{"compound": "amorphous Si2N2O slab bearing NH2 (1.7 nm⁻²), OH (3.4 nm⁻²) and NH (3.4 nm⁻²)", "system": "HfCl4 adsorbed, A = 1.18 nm² per cell", "method": "transition-state theory on ωB97M-V//r2SCAN+rVV10", "remark": "not checked against measurements; includes a surface proton's move; one patch of a glass that a learned potential made; the slab has a lower form", "activation energy of non-dissociative desorption at 250 °C (Arrhenius) [eV]": 1.80, "common logarithm of k_des in s⁻¹ for the molecularly adsorbed species leaving intact at 150 °C": -3.6, "common logarithm of k_des in s⁻¹ for the molecularly adsorbed species leaving intact at 250 °C": 0.5, "common logarithm of k_des in s⁻¹ for the molecularly adsorbed species leaving intact at 350 °C": 3.3, "common logarithm of k_des in s⁻¹ for the molecularly adsorbed species leaving intact at 450 °C": 5.3}
{"compound": "bare TiN(100) surface", "system": "H2O adsorbed on a full inhibitor layer of aniline (bound by aniline → C6H6N* + ½ H2; 4.5 per nm²), A = 1.78 nm² per cell", "method": "transition-state theory on r2SCAN+rVV10", "remark": "this method missed its lab check on layers' densities and losses", "activation energy of non-dissociative desorption at 250 °C (Arrhenius) [eV]": 1.23, "lg(A/s⁻¹) for desorption of the undissociated molecule, T = 250 °C": 17.0, "common logarithm of k_des in s⁻¹ for the molecularly adsorbed species leaving intact at 150 °C": 2.4, "common logarithm of k_des in s⁻¹ for the molecularly adsorbed species leaving intact at 250 °C": 5.2, "common logarithm of k_des in s⁻¹ for the molecularly adsorbed species leaving intact at 350 °C": 7.1, "common logarithm of k_des in s⁻¹ for the molecularly adsorbed species leaving intact at 450 °C": 8.4}
{"compound": "a-SiO2 with a surface OH coverage of 4.1 per nm²", "system": "BCl3 adsorbed, A = 1.45 nm² per cell", "method": "transition-state theory on HSE06-D3(BJ)//r2SCAN+rVV10", "remark": "not checked against measurements; one patch of a glass that a learned potential made; the slab has a lower form", "activation energy of non-dissociative desorption at 250 °C (Arrhenius) [eV]": 0.81, "common logarithm of k_des in s⁻¹ for the molecularly adsorbed species leaving intact at 150 °C": 7.6, "common logarithm of k_des in s⁻¹ for the molecularly adsorbed species leaving intact at 250 °C": 9.4, "common logarithm of k_des in s⁻¹ for the molecularly adsorbed species leaving intact at 350 °C": 10.7, "common logarithm of k_des in s⁻¹ for the molecularly adsorbed species leaving intact at 450 °C": 11.6}
{"compound": "bare Mo(110)", "system": "HfI4 adsorbed, 1.12 nm² cell", "method": "transition-state theory on r2SCAN+rVV10", "activation energy of non-dissociative desorption at 250 °C (Arrhenius) [eV]": 5.59, "lg(A/s⁻¹) for desorption of the undissociated molecule, T = 250 °C": 17.6, "common logarithm of k_des in s⁻¹ for the molecularly adsorbed species leaving intact at 150 °C": -49.0, "common logarithm of k_des in s⁻¹ for the molecularly adsorbed species leaving intact at 250 °C": -36.3, "common logarithm of k_des in s⁻¹ for the molecularly adsorbed species leaving intact at 350 °C": -27.6, "common logarithm of k_des in s⁻¹ for the molecularly adsorbed species leaving intact at 450 °C": -21.4}
{"compound": "clean (111) surface of copper", "system": "tetrakis(dimethylamido)hafnium adsorbed on a full inhibitor layer of iodoethane (bound by EtI → C2H5* + I*; 2.7 per nm²), A = 1.48 nm² per cell", "method": "transition-state theory on optB88-vdW//r2SCAN+rVV10", "remark": "not checked against measurements; with estimated vibrations", "activation energy of non-dissociative desorption at 250 °C (Arrhenius) [eV]": 0.78, "common logarithm of k_des in s⁻¹ for the molecularly adsorbed species leaving intact at 150 °C": 9.8, "common logarithm of k_des in s⁻¹ for the molecularly adsorbed species leaving intact at 250 °C": 11.6, "common logarithm of k_des in s⁻¹ for the molecularly adsorbed species leaving intact at 350 °C": 12.8}
{"compound": "amorphous MoO3 surface bearing 4.1 OH groups per square nanometer, a model of the native oxide on Mo metal", "system": "butylphosphonic acid adsorbed, A = 1.46 nm² per cell", "method": "transition-state theory on optB88-vdW//r2SCAN+rVV10", "remark": "not checked against measurements; one patch of a glass that a learned potential made", "activation energy of non-dissociative desorption at 250 °C (Arrhenius) [eV]": 1.81, "common logarithm of k_des in s⁻¹ for the molecularly adsorbed species leaving intact at 150 °C": -1.4, "common logarithm of k_des in s⁻¹ for the molecularly adsorbed species leaving intact at 250 °C": 2.7, "common logarithm of k_des in s⁻¹ for the molecularly adsorbed species leaving intact at 350 °C": 5.5, "common logarithm of k_des in s⁻¹ for the molecularly adsorbed species leaving intact at 450 °C": 7.5}
{"compound": "amorphous Si3N4 with 4.3 NH2 and 4.3 NH per nm²", "system": "(tert-butyl)(dimethylamino)dimethylsilane adsorbed, 1.16 nm² cell", "method": "transition-state theory on ωB97M-V//r2SCAN+rVV10", "remark": "not checked against measurements; one patch of a glass that a learned potential made; the slab has a lower form", "activation energy of non-dissociative desorption at 250 °C (Arrhenius) [eV]": 0.69, "common logarithm of k_des in s⁻¹ for the molecularly adsorbed species leaving intact at 150 °C": 10.2, "common logarithm of k_des in s⁻¹ for the molecularly adsorbed species leaving intact at 250 °C": 11.8, "common logarithm of k_des in s⁻¹ for the molecularly adsorbed species leaving intact at 350 °C": 12.9}
{"compound": "a-HfO2 with a surface OH coverage of 6.7 per nm²", "system": "bis(ethylcyclopentadienyl)ruthenium adsorbed on a full inhibitor layer of 3-hexyne (bound by hexyne + H* → C6H11*; 2.5 per nm²), less one molecule per cell,, A = 1.19 nm² per cell", "method": "transition-state theory on HSE06-D3(BJ)//r2SCAN+rVV10", "remark": "not checked against measurements; crowded by its periodic images; one patch of a glass that a learned potential made; with estimated vibrations", "activation energy of non-dissociative desorption at 250 °C (Arrhenius) [eV]": 1.02, "common logarithm of k_des in s⁻¹ for the molecularly adsorbed species leaving intact at 150 °C": 6.1, "common logarithm of k_des in s⁻¹ for the molecularly adsorbed species leaving intact at 250 °C": 8.4, "common logarithm of k_des in s⁻¹ for the molecularly adsorbed species leaving intact at 350 °C": 10.0}
{"compound": "bare W(110)", "system": "Mo(CO)6 adsorbed on a full inhibitor layer of benzaldehyde (bound by benzaldehyde → C7H5O* + ½ H2; 2.0 per nm²), less one molecule per cell,, 1.48 nm² cell", "method": "transition-state theory on optB88-vdW//r2SCAN+rVV10", "remark": "not checked against measurements; the adsorbed molecule has taken so much charge that it has all but reacted; with estimated vibrations", "activation energy of non-dissociative desorption at 250 °C (Arrhenius) [eV]": 4.46, "common logarithm of k_des in s⁻¹ for the molecularly adsorbed species leaving intact at 150 °C": -33.6, "common logarithm of k_des in s⁻¹ for the molecularly adsorbed species leaving intact at 250 °C": -23.4, "common logarithm of k_des in s⁻¹ for the molecularly adsorbed species leaving intact at 350 °C": -16.6}
{"compound": "clean (0001) surface of ruthenium", "system": "(cyclopentadienyl)tris(dimethylamido)hafnium adsorbed on a full inhibitor layer of N,N-dimethylaniline (bound by PhNMe2 → C8H10N* + ½ H2; 1.9 per nm²), less one molecule per cell,, A = 1.57 nm² per cell", "method": "transition-state theory on optB88-vdW//r2SCAN+rVV10", "remark": "not checked against measurements; with estimated vibrations", "activation energy of non-dissociative desorption at 250 °C (Arrhenius) [eV]": 1.31, "common logarithm of k_des in s⁻¹ for the molecularly adsorbed species leaving intact at 150 °C": 3.4, "common logarithm of k_des in s⁻¹ for the molecularly adsorbed species leaving intact at 250 °C": 6.4, "common logarithm of k_des in s⁻¹ for the molecularly adsorbed species leaving intact at 350 °C": 8.5}
{"compound": "AlN(0001) with 0.75 ML NH2 + 0.25 ML NH3 on the surface Al atoms", "system": "methoxo(methyl)bis(methylcyclopentadienyl)hafnium adsorbed, A = 1.00 nm² per cell", "method": "transition-state theory on r2SCAN+rVV10", "remark": "not checked against measurements; the polar slab has an unscreened field", "activation energy of non-dissociative desorption at 250 °C (Arrhenius) [eV]": 0.72, "lg(A/s⁻¹) for desorption of the undissociated molecule, T = 250 °C": 18.1, "common logarithm of k_des in s⁻¹ for the molecularly adsorbed species leaving intact at 150 °C": 9.5, "common logarithm of k_des in s⁻¹ for the molecularly adsorbed species leaving intact at 250 °C": 11.2, "common logarithm of k_des in s⁻¹ for the molecularly adsorbed species leaving intact at 350 °C": 12.3, "common logarithm of k_des in s⁻¹ for the molecularly adsorbed species leaving intact at 450 °C": 13.0}
{"compound": "a-Ta2O5 with a surface OH coverage of 4.7 per nm²", "system": "bis(ethylcyclopentadienyl)ruthenium adsorbed on a full inhibitor layer of ethanol (bound by EtOH + OH* → C2H5O* + H2O; 4.7 per nm²), less one molecule per cell,, A = 1.27 nm² per cell", "method": "transition-state theory on HSE06-D3(BJ)//r2SCAN+rVV10", "remark": "not checked against measurements; one patch of a glass that a learned potential made; the slab has a lower form; with estimated vibrations", "activation energy of non-dissociative desorption at 250 °C (Arrhenius) [eV]": 0.82, "common logarithm of k_des in s⁻¹ for the molecularly adsorbed species leaving intact at 150 °C": 8.5, "common logarithm of k_des in s⁻¹ for the molecularly adsorbed species leaving intact at 250 °C": 10.4, "common logarithm of k_des in s⁻¹ for the molecularly adsorbed species leaving intact at 350 °C": 11.6}